Calculated properties

Compound & System & Theory & Remark & Result \\
\hline
H in place of one Ir atom 0.3 Å below the Al/Ir-terminated IrAl(110) surface & H sits at the side of the vacancy, whose formation is included & rev-vdW-DF2 & this method missed its lab check on pure metals & substitution energy (H taken from gaseous ½ H2, Ir returned to solid Ir) 0.79 eV; segregation energy (from the like site 4.4 Å deep, negative if this site is favored) -1.10 eV \\
substitutional Ag at the Co site 0.7 Å below the Si-terminated CoSi2(111) surface & optimized geometry has Ag off its nominal site & rev-vdW-DF2 & this method missed its lab check on pure metals; the thin clean slab is slightly more stable with its upper planes slid & substitution energy (Ag taken from solid Ag, Co returned to ferromagnetic solid Co) 1.71 eV; segregation energy (from the like site 3.8 Å deep, negative if this site is favored) -1.13 eV \\
substitutional Ag at a lattice site 0.7 Å below the stepped Rh(211) surface & - & rev-vdW-DF2 & this method missed its lab check on pure metals & substitution energy (Ag taken from solid Ag, Rh returned to solid Rh) 0.09 eV; segregation energy (from the like site 4.5 Å deep, negative if this site is favored) -1.06 eV \\
Sb in place of one Ni atom 0.7 Å below the Ni-terminated δ-Ni2Si(100) surface & axes b < a < c, Sb relaxes off the site & BEEF-vdW on rescaled rev-vdW-DF2 geometries & the same calculation in rev-vdW-DF2 missed its lab check on pure metals; the clean slab may be magnetic & substitution energy (Sb taken from gaseous SbH3 minus 3/2 H2, Ni returned to ferromagnetic solid Ni) -1.34 eV \\